{"formula": "Cd2ZnSeTe2", "sg": "Cmc21", "case": "(100) surface, 6.6 Å thick film", "xc": "DFT-PBEsol", "calculated bandgap [eV]": 1.7}